Within DFT-r2SCAN, an In atom (bonded to 6 O; 3.02 Å from the defect) at interstitial H (charge -1; as H on metal; nearest metals In at 1.8 Å, In at 1.9 Å, In at 2.9 Å, In at 3.0 Å and Ga at 3.7 Å) in a-In-Ga-O (cation ratio In:Ga = 2:1) (remark: such values missed their lab check, which had only other elements; a learned potential made the glass; usually not the lowest form at this charge) is found to have a quadrupole coupling C_Q of ¹¹⁵In of 175 MHz and a field-gradient asymmetry η of 0.67.